Calculated properties

1. Mg2 Pt1 (space group I4/mcm, tetragonal): rMS-RPBEl theoretical band gap Eg 0.00 eV
2. Br1 Co1 Fe1 P1 (space group Pmm2, orthorhombic): r2SCAN+rVV10 mean atomic volume 17.2 A^3/atom
3. Fr3FeF6 (space group Fm-3m): sX-LDA maximum local spin moment 4.595 μ_B
4. Sc12ZrAl3 (space group P4/mmm), neutral Sc vacancy (site 3 of 5), 32-atom cell: r²SCAN mean outward displacement of first-shell atoms from the defect site -0.075 angstrom, largest host-atom relaxation distance 0.152 angstrom
5. MnAu3 (space group P63/mmc), (0001) surface, 4.7 Å film: optPBE-vdW (remark: not the ground state; doubtful: it includes the strain energy of another functional's geometry) γ_surf 0.75 J m-2
6. Co2 Ir3 W1, (110) film, about 8 Å thick (on the ordered crystal's own axes): HISS (remark: doubtful: the run may have ended in a false, metastable or unconverged electronic or spin state) work function φ 4.76 eV
7. Y8InSe4 (space group I4/m), (101) surface, 3.8 Å film: HSE (remark: doubtful: it includes the strain energy of another functional's geometry) γ_surf 0.97 J m-2
8. Ag1 F4 Pd1(100) surface (space group C2/m, monoclinic), 10.7 Å film: SOGGA (remark: doubtful: it includes the strain energy of another functional's geometry) γ_surf 0.16 J m-2
9. KNaSmNbO5 (space group P4/nmm), (100) surface, 5.6 Å film: GGA-PBEsol magnetic moment per atom 0.56 Bohr magnetons per atom
10. Ru4 Sc3 V1 (space group R-3m, rhombohedral), W_V center, 1 in 4: HSE12s DOS within ~0.4 eV of EF 0.384 states/eV per atom
11. ullmannite-type IrSbS(001) surface, 9.0 Å film: HSE nearest-neighbor distance averaged over all atoms 2.390 angstrom, vertical distance between the film's topmost and bottommost nuclei 7.609 angstrom, shortest interatomic contact 2.245 angstrom
12. Ca2 Pt3 Rh1 (space group R-3m, rhombohedral), neutral V_Ca center, 24-atom cell: r²SCAN mean outward displacement of first-shell atoms from the defect site -0.047 angstrom, largest host-atom relaxation distance 0.325 angstrom
13. Ge2 Pb1 Sr2(100) surface (space group Cmmm, orthorhombic), 8.1 Å film: HSE theoretical band gap Eg 0.00 eV
14. Ag1 Mg3 Sr4(110) surface (space group P4/mmm, tetragonal), 11.4 Å film: HSE work function φ 2.75 eV
15. Zr2Cr3Si (space group P63/mmc), neutral Si vacancy, 36-atom cell: r²SCAN DOS within ~0.4 eV of EF 0.963 states/eV per atom
16. As1 Br6 K1 Li2 (space group R-3, rhombohedral): r²SCAN theoretical lowest direct bandgap 3.560 eV
17. Mn2FeAl3 (space group P4/mmm), (101) surface, 10.8 Å film: r²SCAN theoretical band gap Eg 0.00 eV
18. Co3 Ga1(100) surface (space group I4/mmm, tetragonal), 5.4 Å film: r²SCAN DOS within ~0.2 eV of EF 0.610 states/eV per atom, spin polarisation in the vicinity of the Fermi level -46.04 %, maximum local spin moment 1.921 μ_B
19. MgRh4Ge6 (space group I-42m): GGA-PBEsol mean atomic volume 16.9 A^3/atom
20. chalcopyrite CuGaSe2, B substituting for Cu, 1 in 8: r²SCAN unit-cell edge length a 5.642 angstrom, c lattice constant 10.93 angstrom, mean dopant–neighbour distance over the 4 closest atoms 2.103 angstrom, ΔV/V (per-atom volumes) -0.479 %
21. Ge1 Pt1 Sn1 Ti6 (space group P-6, hexagonal): HSE DOS within ~0.4 eV of EF 0.653 states/eV per atom, excess enthalpy over a mechanical mixture of P-62m Ti6Ge2Pt and P-62m Ti6Sn2Pt -8.422 meV atom⁻¹
22. 3R graphite (C), Li_C center, 1 in 50: PBEsol+SOC (remark: doubtful: the moment doesn't fit the electron count, so bands are partly filled on this k-mesh) net spin magnetization integrated over the cell 2.06 μ_B, maximum local spin moment 0.316 μ_B, highest atom-resolved orbital moment mL in absolute value 0.000 μ_B
23. YHBrI (space group P63mc), Se substituting for Br, 1 in 8: r2SCAN+D3(BJ) unit-cell edge length a 3.919 angstrom, c lattice constant 14.59 angstrom, mean dopant–neighbour distance over the 6 closest atoms 2.866 angstrom, ΔV/V (per-atom volumes) -0.513 %
24. La3Ag4Sn2Ge2 (space group C2/m), (110) surface, 12.9 Å film: HSE DOS within ~0.2 eV of EF 0.437 states/eV per atom
25. Ca2Al2O5 (space group Ima2), Y substituting for Ca, 1 in 8: SevenNet-l3i5 (machine-learned potential) substitutional energy 0.27 eV
26. S10 Sn2 Ti2 Zr1 (space group C2/m, monoclinic): SOGGA directional harmonic mean hole mass ⟨1/mh*⟩⁻¹ 0.941 m0
27. Bi2 Si1 Ti4(101) surface (space group I4/mcm, tetragonal), 6.6 Å film: HSEsol (remark: doubtful: it includes the strain energy of another functional's geometry) γ_surf 1.59 J m-2
28. TiSi (space group Cmmm), neutral Si vacancy, 32-atom cell, Ti-rich: GGA-PBEsol E_f 0.92 eV
29. Co1 Hf1 In1 Ti1(110) surface (space group P4mm, tetragonal), 6.3 Å film: GGA-PBEsol DOS within ~0.2 eV of EF 0.831 states/eV per atom, maximum local spin moment 0.000 μ_B
30. Cr1 Nb1 Te5(100) surface (space group P21/m, monoclinic), 8.8 Å film: GGA-PBEsol magnetic moment per atom 0.28 Bohr magnetons per atom
31. Cu1 Fe1 O1(110) surface (space group P4/nmm, tetragonal), 8.0 Å film: r²SCAN (remark: not the ground state) work function φ 4.19 eV
32. Se4 Si1 Y5(100) surface (space group I4/m, tetragonal), 9.0 Å film: MS1 (remark: doubtful: it includes the strain energy of another functional's geometry) γ_surf 0.91 J m-2